DFT results

Crystal; Symmetry; Case; Theory; Remark; Result; expt.
SnBaO3; Cmmm; neutral Ba vacancy defect, under -1.2% of biaxial strain in the (110) plane, 30-atom cell; DFT-PBE; -; "mean outward shift of the defect site's first shell of neighbours 0.108 Å; largest shift of a host atom 0.132 Å"; -
rocksalt SrS(0 0 1) surface; Fm-3m; 12.1 Å film; DFT-PBE; -; "mean distance to the nearest neighbour 2.995 Å; distance between the film's outermost nuclei 9.105 Å; shortest distance between two atoms 2.968 Å"; -
BiSbSe2Te; -; I-on-Se substitution (next to 1 Bi and 2 Sb) in a sheet, 1 in 8; PBE+D3; -; work function 4.58 eV; -
wurtzite CdSe(10-10) surface; P63mc; 11.2 Å film; RPBE; -; electron affinity 4.27 eV; CdSe (P63mc): electron affinity 4.95 eV (approximate value)
Al4TeSeS2; -; 2D sheet; DFT-PBE; -; "lattice constant a 3.772 Å; lattice constant b 6.490 Å; mean distance to the nearest neighbour 2.397 Å; height between the outermost atoms 5.169 Å; mean distance from Al to its 4 nearest neighbours 2.491 Å"; -
B3NP2; Imm2; (100) surface, 4.5 Å film; DFT-PBEsol; -; surface energy 1.65 J/m2; -
AlN(1 1 0) surface; F-43m; 9.3 Å film; DFT-PBE; doubtful: it includes the strain energy of another functional's geometry; surface energy 2.28 J/m2; -
Mg3NF3; Pm-3m; neutral N vacancy defect, 28-atom cell; PBE+D3(BJ); doubtful; "net spin moment of the cell 0.491 μB; largest spin moment on one atom 0.093 μB"; -
HgZnSeTe; R3m; neutral Te-on-Se antisite, 28-atom cell; DFT-PBEsol; -; "mean outward shift of the defect site's first shell of neighbours 0.122 Å; largest shift of a host atom 0.165 Å"; -
AlInB2Sb4(0 1 0) surface; Cm; 8.1 Å film; DFT-PBEsol; -; surface energy 0.39 J/m2; -
ZrHfO4; I-4m2; -; DFT-PBE; -; "lattice constant a 4.025 Å; lattice constant c 10.69 Å"; -
Fe4Si3Ge; R3; neutral Fe-on-Si antisite, 32-atom cell; DFT-r2SCAN; doubtful: the moment doesn't fit the electron count, so bands are partly filled on this k-mesh; "net spin moment of the cell 23.18 μB; largest spin moment on one atom 2.940 μB"; -